First-principles data

formula, space group, system, theory, result
(100) tetragonal CdAg2SiTe4 surface, #121, d_slab = 9.4 Å, r2SCAN meta-GGA, VBM depth below vacuum 5.4 eV
rhombohedral Co3Ti4, #148, -, vdW-DF2, N(E) within ~0.4 eV of EF 1.179 states/eV per atom; spin polarisation in the vicinity of the Fermi level 8.19 %; largest local magnetic moment (spin contribution) 0.454 μB